Simulation summary

r²SCAN predicts that Au2F8Hg (space group P4/mcc) (at 300 K) has an a-axis phonon thermal conductivity κ_ph of 0.90 W m⁻¹ K⁻¹, a b-direction phonon thermal conductivity k_ph of 0.90 W m⁻¹ K⁻¹ and a κ_lat (c axis) of 1.3 W m⁻¹ K⁻¹.
r²SCAN predicts that double perovskite Ba2O6SbSc (at 600 K) has a lattice thermal conductivity of 4.4 W m⁻¹ K⁻¹, a lattice contribution to thermal conductivity in the isotopically pure limit of 4.4 W m⁻¹ K⁻¹, a lattice thermal conductivity κ_L for 100 nm grains of 3.3 W m⁻¹ K⁻¹, a lattice thermal diffusivity of 1.6 mm²/s, a ρc_v of 2.81 MJ/(m³ K) and a heat-capacity-weighted mean anharmonic linewidth relative to frequency (%) of 3.4.
r2SCAN+rVV10 gives I6RuZr (space group P31m) (at 600 K) an a-axis phonon thermal conductivity κ_ph of 0.25 W m⁻¹ K⁻¹, a b-direction phonon thermal conductivity k_ph of 0.25 W m⁻¹ K⁻¹ and a κ_lat (c axis) of 1.4 W m⁻¹ K⁻¹.
r²SCAN gives BiO2 (space group C2/c) (at 300 K) an a-axis phonon thermal conductivity κ_ph of 5.2 W m⁻¹ K⁻¹, a b-direction phonon thermal conductivity k_ph of 4.2 W m⁻¹ K⁻¹ and a κ_lat (c axis) of 5.6 W m⁻¹ K⁻¹.
r²SCAN predicts that O6Pd3Sr (space group Cmmm) (at 600 K) has an a-axis phonon thermal conductivity κ_ph of 16 W m⁻¹ K⁻¹, a b-direction phonon thermal conductivity k_ph of 14 W m⁻¹ K⁻¹ and a κ_lat (c axis) of 16 W m⁻¹ K⁻¹.
r²SCAN gives O6ThTi2 (space group C2/m) (at 300 K) an a-axis phonon thermal conductivity κ_ph of 3.4 W m⁻¹ K⁻¹, a b-direction phonon thermal conductivity k_ph of 4.8 W m⁻¹ K⁻¹ and a κ_lat (c axis) of 3.2 W m⁻¹ K⁻¹.
r²SCAN predicts that In2MgS4 (space group Fd-3m) (at 600 K) has a lattice thermal conductivity of 3.2 W m⁻¹ K⁻¹, a lattice contribution to thermal conductivity in the isotopically pure limit of 3.2 W m⁻¹ K⁻¹, a lattice thermal conductivity κ_L for 100 nm grains of 1.9 W m⁻¹ K⁻¹, a lattice thermal diffusivity of 1.8 mm²/s, a ρc_v of 1.80 MJ/(m³ K) and a heat-capacity-weighted mean anharmonic linewidth relative to frequency (%) of 4.6.
r2SCAN+rVV10 predicts that AlAs4In3 (space group P-43m) (at 300 K) has a lattice thermal conductivity of 17 W m⁻¹ K⁻¹, a lattice contribution to thermal conductivity in the isotopically pure limit of 17 W m⁻¹ K⁻¹, a lattice thermal conductivity κ_L for 100 nm grains of 6.4 W m⁻¹ K⁻¹, a lattice thermal diffusivity of 12 mm²/s, a ρc_v of 1.45 MJ/(m³ K) and a heat-capacity-weighted mean anharmonic linewidth relative to frequency (%) of 0.63.